First-principles data

Within r2SCAN meta-GGA, A15 SiW3 is found to have an optical reflectivity R at 450 nm of 58 %, an optical reflectivity R at 550 nm of 56 %, an optical reflectivity R at 633 nm of 52 % and an optical reflectivity R at 650 nm of 51 %. As3PZr4 in R-3m, #166 was studied in r2SCAN meta-GGA, where its CIE L* equals 70, its color coordinate a* equals 0.00, its colour coordinate b* equals -1 and its colour coordinate C* (CIELAB) equals 1. Within r2SCAN+rVV10, TlBiTe2 (thallium bismuth ditelluride) in R-3m, #166 is found to have an electric field gradient Vzz at Te of -1.49 ×10²¹ V/m² and an asymmetry parameter of the electric field gradient at Te of 0.00. Within r2SCAN meta-GGA, IrPdScY in F-43m, #216 is found to have an average Y Bader charge of 1.67 e, an average Sc Bader charge of 1.61 e, an average Ir Bader charge of -2.05 e and an average Pd Bader charge of -1.22 e.